## PbReO4F (P21)
r2SCAN+rVV10 results
volume: 14.5 Å³/atom

## Sc3Ni2Si4 (P-62m)
DFT (PBE) results
volume: 15.9 Å³/atom

## copper chromium vanadium oxide (CuCr2VO6) (#146)
DFT (r2SCAN) results
volume: 9.7 Å³/atom

## vanadium tungsten rhenium boride (VWRe2B4) (#25)
DFT (r2SCAN) results
volume: 9.8 Å³/atom

## Sr2MgH6 (P-3m1), no spin
DFT (r2SCAN) results
volume: 12.1 Å³/atom

## lanthanum magnesium silicide (LaMg2Si2) (#123)
DFT (PBE) results
volume: 21.7 Å³/atom

## manganese copper hydride (Mn2CuH5) (#44)
DFT (r2SCAN) results
volume: 6.8 Å³/atom

## MnVSe2 (P4/mmm)
DFT (r2SCAN) results
volume: 19.4 Å³/atom